Crystal  Symmetry  Theory  Shear modulus [GPa]  Young's modulus [GPa]
triclinic O8SnV3  P1  r2SCAN+U  99  257
half-Heusler LiMgSb  F-43m  r2SCAN meta-GGA  10  27
orthorhombic AsBa4Br5  Immm  r2SCAN+rVV10  12  31
orthorhombic Fe2GaY  Pmma  r2SCAN meta-GGA  55  136
monoclinic O8TlV4  Cm  r2SCAN+U  58  154
monoclinic CuO5Ti2  C2/c  r2SCAN+U  68  180
Zn3CrN4  Pmn21  r2SCAN meta-GGA  69  182
hexagonal TlCu(CO3)(OH)  P6_3/m  r2SCAN+rVV10  18  47
Te2Se  P63mc  r2SCAN+rVV10  14  36
rock-salt LaO  Fm-3m  r2SCAN meta-GGA  65.9  170
orthorhombic Gd3MoO7  P2_12_12_1  r2SCAN+U  69  175
Sn2OF5  C2/m  r2SCAN meta-GGA  26  68